Computed values

According to LAK on r2SCAN geometries, an O atom (of a hydroxyl; neighbours In at 2.17 Å (which has 5 O), In at 2.20 Å (6 O), In at 2.31 Å (6 O); H at 0.971 Å; 0.97 Å from the defect) at interstitial H (charge -1; as a hydroxyl; nearest metals In at 2.5 Å, In at 2.6 Å, In at 2.8 Å, In at 2.8 Å and Zn at 3.4 Å) in amorphous indium gallium zinc oxide with an atomic ratio of In:Ga:Zn = 10:1:1 (remark: such values missed their lab check; a learned potential made the glass; it may ionize in a larger cell; metals trap two of the electrons, and in HSE06 such forms are almost never as stable as charge +1) has a NQCC C_Q for ¹⁷O of -6.92 MHz and a quadrupolar asymmetry parameter ηQ of 0.17.

According to rev-vdW-DF2//r2SCAN+rVV10, the reaction Zr(CH3)3* + F* + CH4(g) → Zr(CH3)4* + HF(g) at a top Zr atom (originally bonded to 6 F) on ZrF4 (β polymorph), (-111) surface (1.80 nm² slab cell) (remark: not checked against measurements) has a reaction energy of the ligand uptake step of 3.39 eV.

At the transition-state theory on rev-vdW-DF2//r2SCAN+rVV10 (no better than guessing on published processes) level, the initial uptake of tricarbonyl(cycloheptatriene)molybdenum after the inhibitor (dimethylamino)trimethylsilane (100 Pa; a full layer wherever it stays) on bare TiN(100) versus amorphous SiO2 with 4.1 OH per nm² (precursor at 10 Pa) (remark: this method missed its lab check on sticking probabilities; first steps on ideal surfaces, not a film's selectivity; one patch of a glass that a learned potential made; the limits are for a further step that takes 1 s or no time; the slab has a lower form; this approach missed its lab check on selectivity; uptake on SiO2 is rough; uptake on TiN(100) may be too high) shows a lower bound of log10 of the TiN(100)-to-SiO2 uptake-rate ratio at 250 °C of 21.0 and an upper bound on log10(r_TiN(100)/r_SiO2) at 250 °C of 22.7.

According to harmonic transition-state theory on RPBE//rev-vdW-DF2, the dissociation of adsorbed SiHF2 into adsorbed SiF2 and H on Si/Ti-terminated C54 TiSi2(131) (a < b < c setting) has a log10 of the forward rate constant in s⁻¹ at 200 °C of 7.6, a log10 of the forward rate constant in s⁻¹ at 300 °C of 8.7, a log10 of the forward rate constant in s⁻¹ at 400 °C of 9.4 and a log10 of the reverse rate constant in s⁻¹ at 300 °C, per site at unit coverages of 9.5.

At the rev-vdW-DF2 level, CH3C(CH2)NH adsorbed on the Cu(111) surface (remark: this method missed its lab check) shows a formation energy referenced to gas-phase CH4, NH3 and H2 of 2.89 eV.

At the harmonic transition-state theory on r2SCAN+rVV10//rev-vdW-DF2 level, the reaction of adsorbed cyclo[C(CHCH2)CHCHCHCHCH] with adsorbed O to adsorbed cyclo[C(CHCH)CHCHCHCHCH] and OH on Mo(111) (remark: the same calculation in rev-vdW-DF2 missed its lab check on barriers) shows a log10 of the forward rate constant in site⁻¹ s⁻¹ at 200 °C and unit coverages of 2.9, a log10 of the forward rate constant in site⁻¹ s⁻¹ at 300 °C and unit coverages of 4.7, a log10 of the forward rate constant in site⁻¹ s⁻¹ at 400 °C and unit coverages of 5.9 and a log10 of the reverse rate constant in s⁻¹ at 300 °C, per site at unit coverages of 9.4.

At the DFT (PBEsol) level, Al0.67Sc0.33N (wurtzite), La content 8.33% of cation sites ((0001) film, +2% biaxial strain, one Al28Sc16La4N48 SQS, lowest-barrier unconstrained switching path found, 48 f.u.) (remark: not checked against measurements) shows an energy barrier for polarization reversal of 43.4 meV per formula unit.

According to HSE06 hybrid DFT, fluorine at the selenium position in 3R-indium monoselenide (Wyckoff 3a site with 3 In neighbours, mean distance 2.65 Å, chemical potentials set to the elemental phases) (remark: not checked against measurements) has a formation energy ΔEf with the Fermi level at the center of the bandgap of -1.32 eV, a most stable charge state with the Fermi level at midgap of 1 e, an energy of formation for net charge +1 with the electron chemical potential at the VBM of -1.89 eV and an energy of formation for net charge -1 with the electron chemical potential at the VBM of -0.07 eV.

At the ωB97M-V//ωB97X-D3(BJ) level, the silyl-transfer reaction TaBr5 + SiHCl3 → Ta(SiCl3)Br4 + HBr in the gas phase shows an Eckart-barrier tunneling enhancement factor at the highest saddle point at 100 °C of 1, an Eckart-barrier tunneling enhancement factor at the highest saddle point at 200 °C of 1, an Eckart-barrier tunneling enhancement factor at the highest saddle point at 300 °C of 1 and an Eckart-barrier tunneling enhancement factor at the highest saddle point at 400 °C of 1.

According to r2SCAN meta-GGA, Cr migration by the interstitial mechanism in wurtzite AlN [P63mc] (path: the lowest for long-range travel within one plane, charge 0) (remark: a change of spin could lower the barrier; the supercell may bias an open shell's anisotropy; it may have changed its form; not checked against measurements) has an Em at -2% biaxial (001) in-plane strain of 0.873 eV.

According to BEEF-vdW on rev-vdW-DF2 geometries, an ordered monolayer of the alkyne C8H6 (Si-H* + R-C≡CH → Si-CH=CHR*, R = phenyl) on H/Si(111) (1 ML, on-top sites) (molecular coverage 3.13 nm⁻², 2 per periodic cell) (remark: not checked against measurements) has a SAM formation energy per molecule vs the unfunctionalized surface and gas-phase precursor (negative if exothermic) of -2.17 eV.

At the LAK on r2SCAN geometries level, an O atom (bonded to 3 In and 1 Zn at 2.05 to 2.21 Å) in amorphous indium gallium zinc oxide with an atomic ratio of In:Ga:Zn = 4:2:3 (sample 1, generated by quenching, no defect introduced) (remark: such values missed their lab check; a learned potential made the glass) shows a NQCC C_Q for ¹⁷O of 1.87 MHz.

At the rev-vdW-DF2 level, the band of the O-H stretch of OH bonded to Si (3 modes per cell) at the reacting site before the step O-H* + MoOCl4 → O-MoOCl3* + HCl on α-cristobalite SiO2(101) with 4.9 single silanols per nm² (1.6 nm² cell) shows a d_avg of the bonds involved in the stretching mode of 0.976 angstrom.

Experiment gives W (bcc, Im-3m) a mean surface energy of 2.8 J/m². According to r2SCAN+rVV10 on rescaled PBEsol geometries, the cubic tungsten (1 1 0) surface [Im-3m, No. 229] (assuming the surface does not reconstruct) (remark: not checked against measurements) has a γ_surf of 3.87 J/m2.

According to binary-encounter-Bethe (BEB) theory on Hartree-Fock orbitals with an ωB97M-V threshold, gaseous InH3 (name: indium trihydride) (remark: not checked against measurements) has a total electron-impact ionization cross section at 100 eV of 5.33 Å², a total electron-impact ionization cross section at 200 eV of 4.27 Å², a total electron-impact ionization cross section at 500 eV of 2.61 Å² and a total electron-impact ionization cross section at 1000 eV of 1.62 Å².

According to r2SCAN+rVV10, vacancy-compensated La-doped Pca2₁ HfO2, La on 6.25% of cation sites and vacancies on 1.56% of O sites ((111) thin film under -1% biaxial strain, one quasirandom Hf30La2O63 supercell) (remark: not checked against measurements) has a mean static relative permittivity at constant strain of 21.4, an out-of-plane static dielectric constant at fixed strain of 22.5, a mean electronic dielectric constant of 4.72, a clamped static relative permittivity along a (long axis) of 19.5, a static dielectric constant along b at fixed strain of 22.4 and a κ along the polar axis c (static, fixed strain) of 22.3.